First-principles data

crystal  space group  system  theory  remark  result
low-density a-InGaZnO$_{4}$ (ρ = 5.53 g/cm³)  -  In atom (bonded to 6 O; 2.69 Å from the defect) at interstitial H (charge -1; as a hydroxyl; nearest metals In at 2.5 Å, In at 2.7 Å, Zn at 2.7 Å, In at 2.7 Å and In at 2.9 Å)  r²SCAN  such values missed their lab check, which had only other elements; a learned potential made the glass; metals trap two of the electrons, and in HSE06 such forms are almost never as stable as charge +1; includes a lasting rearrangement of the glass  C_Q(¹¹⁵In) 148 MHz; asymmetry parameter η of the electric field gradient tensor 0.38
Lu$_{5}$Ge$_{3}$C  P6$_{3}$/mcm  structure optimized with r2SCAN  r²SCAN  -  Fermi velocity averaged over the Fermi surface 2.77 ×10⁵ m/s
H$_{3}$PO$_{4}$-mediated Ga–As bond scission in the GaAs model cluster Ga(OH)$_{2}$(H$_{2}$O)-AsH$_{2}$ in water  -  with 4 extra explicit water molecules and 1 M etchant, route where the new group first attaches to the metal  LC-ωPBE-D3(BJ)/SMD//B3LYP-D4  this method missed its lab check; the change with temperature is unreliable; the metal has fewer neighbors than in many solids, so may react far more easily than its film; the metal may hold too few waters; ωB97M-V's barriers on metals are below measured ones  log10 of the Eyring rate constant per bond (s⁻¹) at 80 °C and 1 M etchant 3.2; log10 of the Eyring rate constant per bond (s⁻¹) at 160 °C and 1 M etchant 5.0
(0001) surface of graphite  -  one impact of a neutral 5 eV Ar atom, θ$_{i}$ = 60° from the normal, impact parameters b$_{1}$ = 1.74 Å and b$_{2}$ = 1.03 Å (both top-layer C), T$_{s}$ = 0 K, at F$_{max}$ on the projectile  r²SCAN molecular dynamics  the total energy wasn't well conserved; one trajectory, not a mean  kinetic energy carried by the projectile 3.79 eV
dissociation of adsorbed RhF$_{2}$ into adsorbed RhF and an adsorbed F atom on Si-terminated MnP-type RhSi(011) (axes b < a < c)  -  -  harmonic transition-state theory on rev-vdW-DF2  this method missed its lab check on barriers; a bond is so stretched that an adsorbate may be little more than its pieces; the barrier may be too low, as DFT didn't follow the whole path; no saddle, as the path falls straight to the products; a reactant or product has no intact minimum  log10 of the reverse rate coefficient in s⁻¹ per surface site at 300 °C, for unit coverages of the reacting species -0.6
wurtzite InN  -  interstitial Mo (Mo$_\text{i}$)  HSE  this charge state isn't settled  shortest Mo–N bond length, q = +5 1.89 angstrom
substitutional F atom in the topmost atomic layer of the stepped Ru(10$\bar{1}$5) surface  -  F displaced from the lattice site after relaxation  rev-vdW-DF2  -  signed vertical distance of F above the clean slab's top atoms 1.16 angstrom; F offset from the lattice site 2.09 angstrom; shortest F–Ru distance 2.06 angstrom; q$_{Bader}$(F) -0.64 e; largest atomic displacement in the host lattice 0.11 angstrom
HBr/chlorinated rutile-TiO$_{2}$(110) (Cl_t 2.6 nm⁻², Cl_br 2.6 nm⁻²)  -  coverage 0.87 × 10¹⁴ cm⁻², molecular state  ωB97M-V//r²SCAN+rVV10  not checked against measurements; depends on the slab's thickness; at best metastable, as a reacted form is lower in r2SCAN+rVV10  binding energy to the surface (negative if bound) -0.56 eV
wurtzite GaN  P63mc  interstitial Ga, charge +2, spin 1/2, about C3v symmetry, nucleus: N with 5 Ga at 1.95 to 2.23 Å, 1.95 Å from the atom with the most spin, mean of 3 alike  DD-PBE0 on HSE06 geometries  -  isotropic ¹⁴N hfcc 33.6 MHz; dipolar hyperfine coupling T of ¹⁴N (A∥ = A$_{iso}$ + 2T) 3.34 MHz; e²Qq/h (¹⁴N) 0.71 MHz; local spin population from Voronoi analysis 0.070 electrons
the aqueous conversion of [In(NH2OH)3(H2O)3]³⁺ (octahedral, singlet, ligand bound by 3 O on N, protonated at amine N ×3) to [In(NH2OH)3(H2O)4]³⁺ (pentagonal bipyramidal, singlet, ligand bound by 3 O on N, protonated at amine N ×3)  -  balanced by liquid water; ligand, in any protonation state: hydroxylamine  r²SCAN-D4/SMD//B3LYP-D4 with no outer waters  not checked against measurements  ΔG°(25 °C) 12.6 kJ mol⁻¹
the aqueous cleavage of the Si-C bond of Si(OH)3-CH2CH2SiH3 (a cluster model of SiC or SiCO) by HF2⁻  -  3 further explicit waters, etchant at 1 mol/L, direct path with no adduct  ωB97M-V/SMD//B3LYP-D4  this method missed its lab check  free energy of the pre-reaction complex with respect to the isolated reactants at 25 °C 8.9 kJ mol⁻¹; Gibbs energy of the transition state relative to the separated reactants (Si-F forms, Si-C breaks and H transfer, 25 °C) 157.8 kJ/mol; relative free energy of the product complex (PC) at 25 °C, with the sum of the isolated reactants set to zero -95.8 kJ mol⁻¹
amorphous HfO$_{2}$ film surface with an areal OH density of 6.7/nm²  -  butylamine adsorbed, in-plane cell area 1.19 nm²  transition-state theory on optB88-vdW//r²SCAN+rVV10  not checked against measurements; one patch of a glass that a learned potential made  Arrhenius E$_{des}$ for intact molecular desorption at 250 °C 1.39 eV; log10 of the molecular desorption rate constant in s⁻¹ at 150 °C 1.7; log10 of the molecular desorption rate constant in s⁻¹ at 250 °C 4.8; log10 of the molecular desorption rate constant in s⁻¹ at 350 °C 7.0; log10 of the molecular desorption rate constant in s⁻¹ at 450 °C 8.5
3C-SiC  F-43m  interstitial Mn, in the lowest form on its migration path  GGA-PBEsol  not checked against measurements  elastic dipole P at charge +2, Fermi level at the valence band maximum, with P$_{ij}$ = P δ$_{ij}$ (positive for expansion of the host) 15.3 eV
amorphous Ga-Zn oxide (Ga:Zn = 2:1)  -  Zn atom (bonded to 4 O at 1.88 to 2.02 Å), defect-free, quenched sample 1  HSE06 on r²SCAN geometries  such values missed their lab check; a learned potential made the glass  zinc-67 quadrupolar coupling C_Q -22.8 MHz
Ca-substituted m-phase Hf$_{0.5}$Zr$_{0.5}$O$_{2}$ (P21/c) with a Ca cation fraction of 3.12% and a compensating O-vacancy fraction of 1.56%  -  zero stress, one Zr$_{16}$Hf$_{15}$CaO$_{63}$ special quasirandom structure (SQS)  HSE  not checked against measurements  pseudocubic short-axis length 5.149 angstrom; intermediate pseudocubic lattice parameter 5.191 angstrom; long-axis lattice parameter of the pseudocubic cell 5.321 angstrom
MFM capacitor at V = 0 (film: Pca21 Hf$_{0.5}$Zr$_{0.5}$O$_{2}$ (001), both electrodes: TiN (111) with Ti termination)  -  8 cation planes thick, ordered alloy, rock-salt TiN strained to fit the film, abrupt single-domain model, polarization counted from cubic fluorite, polarized from bottom to top, with one O vacancy between cation planes 1 and 2 from the bottom, on a site that is fourfold in the bulk, one per 79 Å², neutral cell  spin-polarized r²SCAN+rVV10 on geometries relaxed without spin  not checked against measurements; the film became distorted at an interface  vacancy formation energy E$_{f}$ (O$_{2}$ reference at 0 K, no correction) 6.37 eV
Pt$_{2}$Si  I4/mmm  Si-rich by 0.2 at.%  PBEsol + transition-state theory with r²SCAN vibrations  the same calculation in r2SCAN missed its lab check on diffusion in compounds; a lower path may exist  E$_{a}$ of Pt net-transport diffusivity (not tracer) at 300 °C, ⊥ c 0.87 eV; log10[D_Pt (cm² s⁻¹)] for net mass transport, not tracer diffusion, at 100 °C, ⊥ c -18.1; log10[D_Pt (cm² s⁻¹)] for net mass transport, not tracer diffusion, at 300 °C, ⊥ c -14.0; log10[D_Pt (cm² s⁻¹)] for net mass transport, not tracer diffusion, at 400 °C, ⊥ c -12.9
gaseous MoCpCl(CO)2  -  name: dicarbonylchloro(cyclopentadienyl)molybdenum  ωB97M-V//ωB97X-D3(BJ)  -  Mo 4d character of the excess-electron orbital in the relaxed anion 62 %; C 2p character of the excess-electron orbital in the relaxed anion 17 %; Cl 3p character of the excess-electron orbital in the relaxed anion 9 %; O 2p character of the excess-electron orbital in the relaxed anion 7 %; rms radius of the added electron's orbital at the anion equilibrium geometry 1.8 angstrom
Si(100)-(2×1) slab fully H-capped at the dimers, one H per dimer atom  -  etch step (*Ge)2(*SiH)SiF + HF(g) + H2O(g) → (*Ge)2SiF2 + *SiH2 + H2O(g) (HF breaking the Si-Si dimer bond, with H2O as the proton's relay; Ge in place of two of the site's Si neighbours), 1.18 nm² slab cell  HSE06-D3(BJ)//r²SCAN+rVV10  not checked against measurements  initial-state coadsorption energy E$_{coads}$ for both molecules (negative values indicate binding) -0.73 eV; energy change of reaction, separated reactants to products after desorption -1.38 eV; reaction energy before product desorption, relative to the separated reactants -1.59 eV; energy of the desorbed gaseous product relative to its adsorbed state 0.20 eV
gas-phase dissociative ionization e⁻ + GeH2(OMe)2 → GeH(OMe)2 + H⁺ + 2 e⁻  -  -  CCSD(T)//ωB97X-D3(BJ)  not checked against measurements  thermochemical threshold E$_{th}$(0 K) 17.19 eV
SiF$_{4}$ adspecies on the Si-terminated (011) surface of IrSi (cell axes b < a < c)  -  -  optB88-vdW//rev-vdW-DF2  the same calculation in rev-vdW-DF2 missed its lab check  ΔE$_{ads}$ (negative for stable adsorption) -0.31 eV; formation energy E$_{f}$ with respect to gaseous HF, SiH$_{4}$ and H$_{2}$ -5.67 eV
initially pristine (10$\bar{1}$0) surface of β-Si$_{3}$N$_{4}$ in which 1.5 nitrogen atoms per nm² have each been exchanged for 3 Cl  -  reaction N(surface) + 3 HCl(g) → 3 Cl(surface) + NH3(g), 1.32 nm² slab cell  r²SCAN+rVV10  not checked against measurements; a rebuilt layer, which a real surface needn't reach  average ΔE of reaction over the coverage range from zero to the present coverage -5.80 eV; average reaction energy from 0.8 per nm² to this coverage -4.33 eV
the gas-phase dissociative ionization e⁻ + Ta(NtBu)H → TaH + NtBu⁺ (rearranged) + 2 e⁻  -  -  CCSD(T)//ωB97X-D3(BJ)  not checked against measurements; a ground state's spin is unsure; lacks the spin-orbit correction  thermochemical threshold E$_{th}$(0 K) 12.43 eV
gaseous AlMe3(OMe2)  -  name: (dimethyl ether)trimethylaluminium  ωB97X-D3(BJ)  -  charge on the Al atom from Hirshfeld population analysis (HPA) 0.43 e; Hirshfeld charge per methyl ligand -0.24 e; Hirshfeld charge on the dimethyl ether ligand 0.30 e